With r2SCAN-D4/SMD//B3LYP-D4 with 12 explicit outer waters, we obtain for the aqueous equilibrium [Ir(H2O)6]³⁺ + Cl⁻ ⇌ [IrCl(H2O)5]²⁺ + H2O (remark: the same calculation in ωB97M-V/SMD missed its lab check; the method's mean absolute error on like measurements is 1.9 log units) a log10 of the binding constant at 25 °C of 3.7.
With B2GP-PLYP-D3(BJ)//ωB97X-D3(BJ), we obtain for the gas-phase dissociative ionization e⁻ + ZnEt(nPr) → Zn(nPr)⁺ + C2H5 + 2 e⁻ (remark: not checked against measurements) a thermochemical threshold energy at 0 K of 9.54 eV.
With r2SCAN+rVV10, we obtain for the reaction NH2* + BuCCH → C6H9* + NH3 (BuCCH = 1-hexyne) on amorphous Si3N4 with 4.3 NH2 and 4.3 NH per nm² (1.16 nm² cell) (remark: one patch of a glass that a learned potential made; the slab has a lower form) a Bader charge of the reacting Si atom at the transition state of 3.13 e, a Bader charge of the reacting N atom at the transition state of -1.41 e, a Bader charge of the reacting C atom at the transition state of -0.09 e and a Bader charge of the reacting H atom at the transition state of 0.49 e.
With rev-vdW-DF2//PBE0-D3(BJ), we obtain for the gas-phase reaction Co2(CO)8 → Co2(CO)7 + CO (remark: not checked against measurements; a ground state's spin is unsure) a reaction enthalpy at 298 K of 167.2 kJ/mol.
With rev-vdW-DF2, we obtain for loss of one O atom from adsorbed OSiO to the surface, forming SiO* and O*, on Al-terminated RuAl(100) (remark: not checked against measurements) a reaction energy (each species adsorbed separately) of 0.91 eV.
Calculations on gaseous SnMeI3⁻ (doublet, anion of: triiodo(methyl)tin) with ωB97X-D3(BJ) yield a Hirshfeld charge on the Sn atom of 0.22 e, a Hirshfeld charge on the methyl ligand of -0.19 e, a Hirshfeld charge on each I atom of -0.34 e, a Hirshfeld spin population on the Sn atom of 0.34, a Hirshfeld spin population on the methyl ligand of 0.05 and a Hirshfeld spin population on each I atom of 0.20.
With HISS, we obtain for silver replacing hafnium (AgHf) in monoclinic hafnia in P2$_1$/c (M$_{tot}$ = 1 μ_B at q = -2, M$_{tot}$ = 0 μ_B at q = -3) (remark: the host also self-traps holes; such values missed their lab check) an emission width at 0 K (hole capture at charge -3) of 0.45 eV.
Calculations on Hf6NiSb2 in P-62m (r2SCAN structure) with PBEsol + Boltzmann transport with a constant mean free path (remark: the same calculation in r2SCAN missed its lab check; so anisotropic that a polycrystal's value can lie far from the mean) yield an ordinary weak-field Hall coefficient at 295 K (negative if electron-like) (field along a) of -1.31 ×10⁻¹⁰ m³/C, an ordinary weak-field Hall coefficient at 295 K (negative if electron-like) (field along c) of 55.3 ×10⁻¹⁰ m³/C and an ordinary weak-field Hall coefficient at 295 K (negative if electron-like) (averaged over directions) of 17.6 ×10⁻¹⁰ m³/C.
With rev-vdW-DF2, we obtain for the reaction MoF* → Mo* + F* on Mo/Si-terminated tetragonal MoSi2(110) a Mo-F distance in the transition state (breaking bond) of 2.12 Å, a magnitude of the transition state's imaginary frequency (rigid slab) of 117 cm-1, a net Bader charge on the adsorbate in the transition state of -0.54 e and a zero-point correction to the forward barrier of -0.02 eV.
With RPBE ΔSCF on r2SCAN+rVV10 geometries, we obtain for a surface Ru atom (bonded to O and 9 Ru, and to C of the adsorbate; 1.1 Å below the adsorbate-free surface's top heavy atom) beside the adsorbed product of the step RuCp2 → C10H9Ru* + H* (RuCp2 dissociates at a C-H bond of a ring) on Ru(0001)-p(2×2)-O (θ = 1/4, hcp sites) (adsorbate coverage of 0.99 per nm²) (remark: its lab check passed, but had no case like this; the product may have lower forms) a core-level Ru 3d5/2 binding energy (from the Fermi level, calibrated to one measured line) of 280.15 eV and a core-level Ru 3d5/2 binding-energy shift (relative to the substrate's own line) of 0.16 eV.
Calculations on an O atom (bonded to 4 In; 3.71 Å from the defect) at an O vacancy holding one H (charge +1; as H on metal; the missing O was bonded to 2 In and 2 Zn; nearest metals Zn at 1.8 Å, Zn at 1.9 Å, In at 2.0 Å, In at 2.6 Å and In at 3.7 Å) in amorphous In-Ga-Zn-O (In:Ga:Zn = 4:2:3) with HSE06 on r2SCAN geometries (remark: such values missed their lab check; a learned potential made the glass) yield a quadrupole coupling C_Q of ¹⁷O of 3.29 MHz.
With ωB97M-V//ωB97X-D3(BJ), we obtain for the gas-phase dissociation n-C4H10⁺ → C2H5⁺ + C2H5 (parent molecule: butane) (remark: not checked against measurements) a dissociation energy at 0 K of 1.55 eV.